Calculated properties

* Ga2SbS2 (P-3, No. 147): HSE06 hybrid DFT calculated lowest direct bandgap 0.36 eV
* Mg2Zr5O12 (P1), (02-1) surface: r2SCAN meta-GGA specific surface energy 1.1 J/m2
* CsY3Zr5N9 (P63mc, No. 186): r2SCAN+rVV10 average volume per atom 14 Å³ per atom
* YCu2ScTeSe3 (P3m1): HSE06 hybrid DFT calculated lowest direct bandgap 1.67 eV, calculated E_gap with SO coupling 1.10 eV, density 5.47 g/cc, energy relative to competing phases 74 meV per atom